Computed values

Sr6GeN2 in C2/m | r2SCAN+rVV10 | N quadrupolar coupling magnitude 0.631 MHz | highest pure quadrupole resonance frequency of nitrogen 0.530 MHz
Sc2Ni3IrGe4 in P-4m2 | r2SCAN | Ir quadrupolar coupling magnitude 87.0 MHz | highest pure quadrupole resonance frequency of iridium 43.5 MHz